{"compound": "orthorhombic CaRh2O4", "space_group": "Pnma", "method": "r²SCAN", "net magnetic moment μ [μB/atom]": 0.00}
{"compound": "monoclinic FeSeF7", "space_group": "C2", "method": "r2SCAN+U+rVV10", "net magnetic moment μ [μB/atom]": 0.00}
{"compound": "Bi2Co2O5", "space_group": "Pba2", "method": "r2SCAN+U+rVV10", "net magnetic moment μ [μB/atom]": 0.00}
{"compound": "cubic ordered In0.25Al0.75As", "space_group": "P-43m", "method": "HSE", "net magnetic moment μ [μB/atom]": 0.00}